Calculated properties

| crystal | case | method | remark | ¹⁷O QCC (C_Q) [MHz] | electric field gradient asymmetry parameter |
|---|---|---|---|---|---|
| low-density amorphous InGaZnO4 (5.53 g/cm³) | O atom (bonded to 2 In and 1 Zn; 3.04 Å from the defect) at an O vacancy (charge +2; the missing O was bonded to 3 In and 1 Zn; nearest metals In at 2.2 Å, In at 2.4 Å, In at 2.8 Å, In at 3.3 Å and Zn at 3.5 Å) | r2SCAN meta-GGA | such values missed their lab check; a learned potential made the glass; includes a lasting rearrangement of the glass | 4.59 | 0.55 |